Calculated properties

[DFT (r2SCAN)] hexagonal ZrP (space group P63/mmc): plasma frequency = 3.20 eV, rms Fermi velocity = 4.84 ×10⁵ m/s, resistivity times mean free path = 25.5 ×10⁻¹⁶ Ω m², lowest plasma frequency = 2.52 eV, highest plasma frequency = 3.50 eV, resistivity times mean free path along best axis = 22.3 ×10⁻¹⁶ Ω m²
[r2SCAN+rVV10] rhombohedral PtTe (space group No. 166): plasma frequency = 4.73 eV, rms Fermi velocity = 6.55 ×10⁵ m/s, resistivity times mean free path = 14.8 ×10⁻¹⁶ Ω m², lowest plasma frequency = 3.03 eV, highest plasma frequency = 5.39 eV, resistivity times mean free path along best axis = 11.6 ×10⁻¹⁶ Ω m²
[DFT (r2SCAN)] orthorhombic Ru3B (space group No. 63): plasma frequency = 5.05 eV, rms Fermi velocity = 3.84 ×10⁵ m/s, resistivity times mean free path = 7.96 ×10⁻¹⁶ Ω m², lowest plasma frequency = 3.78 eV, highest plasma frequency = 6.60 eV, resistivity times mean free path along best axis = 5.00 ×10⁻¹⁶ Ω m²
[DFT (r2SCAN)] monoclinic TaV3Ga2 (space group No. 12): plasma frequency = 2.25 eV, rms Fermi velocity = 2.35 ×10⁵ m/s, resistivity times mean free path = 24.6 ×10⁻¹⁶ Ω m², lowest plasma frequency = 2.13 eV, highest plasma frequency = 2.35 eV, resistivity times mean free path along best axis = 23.1 ×10⁻¹⁶ Ω m²
[DFT (r2SCAN)] tetragonal SrY3Ag4 (space group No. 123): plasma frequency = 4.63 eV, rms Fermi velocity = 5.57 ×10⁵ m/s, resistivity times mean free path = 13.2 ×10⁻¹⁶ Ω m², lowest plasma frequency = 4.61 eV, highest plasma frequency = 4.64 eV, resistivity times mean free path along best axis = 13.2 ×10⁻¹⁶ Ω m²
[DFT (r2SCAN)] orthorhombic Mg5CuAu6 (space group No. 71): plasma frequency = 7.68 eV, rms Fermi velocity = 12.2 ×10⁵ m/s, resistivity times mean free path = 10.6 ×10⁻¹⁶ Ω m², lowest plasma frequency = 7.33 eV, highest plasma frequency = 8.03 eV, resistivity times mean free path along best axis = 9.73 ×10⁻¹⁶ Ω m²
[DFT (r2SCAN)] tetragonal BaNi2SbAs (space group No. 107): plasma frequency = 4.23 eV, rms Fermi velocity = 4.69 ×10⁵ m/s, resistivity times mean free path = 13.3 ×10⁻¹⁶ Ω m², lowest plasma frequency = 2.47 eV, highest plasma frequency = 4.88 eV, resistivity times mean free path along best axis = 10.2 ×10⁻¹⁶ Ω m²
[DFT (r2SCAN)] orthorhombic HfNbAl (space group No. 74): plasma frequency = 3.81 eV, rms Fermi velocity = 3.35 ×10⁵ m/s, resistivity times mean free path = 12.4 ×10⁻¹⁶ Ω m², lowest plasma frequency = 3.65 eV, highest plasma frequency = 4.10 eV, resistivity times mean free path along best axis = 11.4 ×10⁻¹⁶ Ω m²
[DFT (r2SCAN)] tetragonal PtAgAu2 (space group No. 123): plasma frequency = 6.73 eV, rms Fermi velocity = 8.65 ×10⁵ m/s, resistivity times mean free path = 10.8 ×10⁻¹⁶ Ω m², lowest plasma frequency = 6.66 eV, highest plasma frequency = 6.86 eV, resistivity times mean free path along best axis = 10.3 ×10⁻¹⁶ Ω m²
[DFT (r2SCAN)] Sr2AgZn6Al (space group C2/m): plasma frequency = 3.68 eV, rms Fermi velocity = 4.90 ×10⁵ m/s, resistivity times mean free path = 19.8 ×10⁻¹⁶ Ω m², lowest plasma frequency = 2.62 eV, highest plasma frequency = 4.64 eV, resistivity times mean free path along best axis = 13.7 ×10⁻¹⁶ Ω m²
[DFT (r2SCAN)] monoclinic LaFeGa (space group No. 12): plasma frequency = 2.69 eV, rms Fermi velocity = 3.49 ×10⁵ m/s, resistivity times mean free path = 25.7 ×10⁻¹⁶ Ω m², lowest plasma frequency = 2.41 eV, highest plasma frequency = 2.84 eV, resistivity times mean free path along best axis = 23.2 ×10⁻¹⁶ Ω m²
[r2SCAN+rVV10] monoclinic Ba2AlTe4 (space group No. 11): plasma frequency = 3.00 eV, rms Fermi velocity = 13.4 ×10⁵ m/s, resistivity times mean free path = 73.0 ×10⁻¹⁶ Ω m², lowest plasma frequency = 0.10 eV, highest plasma frequency = 5.20 eV, resistivity times mean free path along best axis = 24.3 ×10⁻¹⁶ Ω m²
[DFT (r2SCAN)] tetragonal Mg4RhCu (space group No. 97): plasma frequency = 3.24 eV, rms Fermi velocity = 5.86 ×10⁵ m/s, resistivity times mean free path = 29.3 ×10⁻¹⁶ Ω m², lowest plasma frequency = 2.72 eV, highest plasma frequency = 3.46 eV, resistivity times mean free path along best axis = 25.7 ×10⁻¹⁶ Ω m²
[DFT (r2SCAN)] tetragonal Ti2PtZn2 (space group No. 139): plasma frequency = 4.75 eV, rms Fermi velocity = 5.59 ×10⁵ m/s, resistivity times mean free path = 12.5 ×10⁻¹⁶ Ω m², lowest plasma frequency = 4.70 eV, highest plasma frequency = 4.86 eV, resistivity times mean free path along best axis = 11.6 ×10⁻¹⁶ Ω m²
[DFT (r2SCAN)] tetragonal Li2HfAl9 (space group No. 123): plasma frequency = 5.55 eV, rms Fermi velocity = 8.10 ×10⁵ m/s, resistivity times mean free path = 13.9 ×10⁻¹⁶ Ω m², lowest plasma frequency = 4.61 eV, highest plasma frequency = 5.97 eV, resistivity times mean free path along best axis = 12.1 ×10⁻¹⁶ Ω m²
[DFT (r2SCAN)] cubic CoPtBe2 (space group No. 225): plasma frequency = 5.78 eV, rms Fermi velocity = 7.60 ×10⁵ m/s, resistivity times mean free path = 11.6 ×10⁻¹⁶ Ω m²